Computed values

Calculations on a surface N atom (bonded to 3 Si; 2.0 Å below the adsorbate-free surface's top heavy atom; N-Si 1.73 to 1.77 Å) beside reacted HfCl4 (split into Cl2Hf (on N and Si) and 2 × Cl (on Si)) on adsorbate-free β-Si3N4(10-10) (adsorption density 0.76 nm⁻²) with HSE06 ΔSCF on r²SCAN+rVV10 geometries (remark: its lab check passed, but had no case like this; other products may be lower) yield a core-level N 1s binding energy (from the vacuum level of the adsorbate-free surface, calibrated to one measured line) of 403.64 eV and a core-level N 1s binding-energy shift (relative to the substrate's own line) of 0.05 eV.
With HSE06 ΔSCF on r²SCAN+rVV10 geometries, we obtain for an N atom (in C6H17HfN2O; bonded to 2 C and Hf; one of 2 alike) of the adsorbed product of the step O-Hf(NEtMe)3* + H2O → O-Hf(NEtMe)2(OH)* + HNEtMe (earlier: Hf(NEtMe)4 binds at O-H and loses NEtMe as HNEtMe) on α-cristobalite SiO2(101) surface with 4.9 single silanol groups per nm² (adsorption density 0.61 nm⁻²) (remark: its lab check passed, but had no case like this; the product may have lower forms) a core-level N 1s binding energy (from the vacuum level of the adsorbate-free surface, calibrated to one measured line) of 402.76 eV.
With HSE06 ΔSCF on r²SCAN+rVV10 geometries, we obtain for an N atom (in C11H24HfN3; bonded to H, 2 C and Hf; donating an H bond to O) of reacted HfCp(NMe2)3 (split into C9H17HfN2 (on O) and C2H7N (with H from the slab, with no bond to the surface)) on amorphous HfO2 with a surface OH density of 6.7 nm⁻² (adsorption density 0.84 nm⁻²) (remark: its lab check passed, but had no case like this; one small patch, and a learned potential made the glass; other products may be lower) a core-level N 1s binding energy (from the vacuum level of the adsorbate-free surface, calibrated to one measured line) of 403.51 eV.
With RPBE ΔSCF on r²SCAN+rVV10 geometries, we obtain for an N atom (bonded to 3 C and Al) of intact adsorbed AlH3(NMe3) on Ru(0001), with a quarter layer of O in hcp hollows (2×2) (coverage 0.99 per nm²) (remark: its lab check passed, but had no case like this; at best metastable, as a reacted form is lower; the hole is probably overscreened in this small cell) a core-level N 1s binding energy (from the Fermi level, calibrated to one measured line) of 400.29 eV.
With RPBE ΔSCF on r²SCAN+rVV10 geometries, we obtain for an N atom (bonded to 3 C; one of 2 alike) of intact adsorbed 1,3-dimethylimidazol-2-ylidene on pristine TiN (100) facet (adsorption density 0.86 nm⁻²) (remark: its lab check passed, but had no case like this; the hole is probably overscreened in this small cell) a core-level N 1s binding energy (from the Fermi level, calibrated to one measured line) of 401.55 eV and a core-level N 1s binding-energy shift (relative to the substrate's own line) of 4.34 eV.
With r²SCAN ΔSCF on r²SCAN+rVV10 geometries, we obtain for a surface N atom (bonded to 3 Al, and to Si of the adsorbate; 0.1 Å above the adsorbate-free surface's top heavy atom) beside reacted SiF4 (split into F3Si (on Al and N) and F (on Al)) on pristine AlN (10-10) facet (adsorption density 1.08 nm⁻²) (remark: its lab check passed, but had no case like this; other products may be lower) a core-level N 1s binding energy (from the vacuum level of the adsorbate-free surface, calibrated to one measured line) of 402.58 eV, a core-level N 1s binding-energy shift (relative to the substrate's own line) of 1.47 eV, an initial-state part of the N 1s shift (relative to the substrate's own line) of 0.93 eV and a final-state (screening) part of the N 1s shift (relative to the substrate's own line) of 0.54 eV.
Calculations on an N atom (in H3N2; bonded to H and N, and to 2 Mo of the surface) of the adsorbed product of the step N2H4 → NHNH2* + H* (N2H4 dissociates at a bond to H) on O(2×1)/Mo(110) with threefold-hollow adsorption at θ_O = 0.5 (adsorption density 0.89 nm⁻²) with PBEsol ΔSCF on r²SCAN+rVV10 geometries (remark: the product may have lower forms) yield a core-level N 1s binding energy (from the Fermi level, calibrated to one measured line) of 399.39 eV.